- Sr2Ba3CaN2Sb2 in Fmmm: DFT (LDA) energy relative to the composition-weighted average of SrCa2NSb and SrBa2NSb in their P4/mmm forms 17.15 meV atom⁻¹